Crystal, Symmetry, Case, Theory, Result, measured
2H-SiC, P63mc, -, DFT (PBEsol), a 3.083 Å; lattice parameter c 5.060 Å; mass per unit volume 3.197 g/cm3; mean nearest-neighbor separation 1.888 Å, "a = 3.081, c = 5.039 Å (α, wurtzite), density = 3.2 g/cm³ (2H wurtzite, single crystal, X-ray density, X-ray diffraction)"
ordered Si₀.₅Ge₀.₅, Cm, "uniaxially strained by +2.4% along [010], zero transverse strain", CHGNet 0.3.0 (machine-learned potential), energy relative to the unstrained structure 2.528 meV per atom; uniaxial tensile stress (negative in compression) 1.479 GPa, -